Calculated properties

According to RPBE//rev-vdW-DF2, adsorbed H2O on chd-precovered (1.2 nm⁻²) Ru(10-15) (1.69 nm² cell, chd: 1,3-cyclohexadiene) (remark: the same calculation in rev-vdW-DF2 missed its lab check on clean surfaces) has an adsorption energy (negative if bound) of -0.18 eV. According to rev-vdW-DF2, NH3* on hfac-precovered Ir(111) (1.9 hfac/nm²) (1.61 nm² cell, hfac: hexafluoroacetylacetonate) (remark: this method missed its lab check on clean surfaces) has an adsorption energy (negative if bound) of -1.49 eV.